Simulation summary

Al on Ti's site in a stack of monoclinic HfO2(010) between TiN(001) electrodes with 3.7 more O per nm², in the electrode's outer plane at interface 1, at a site bonded to 5 N + 1 O, 9.4×10¹³ per cm² / LAK (remark: one site in one model; only its sign was checked against measurements) / ΔΦ_e, positive for increasing effective work function: 0.00 eV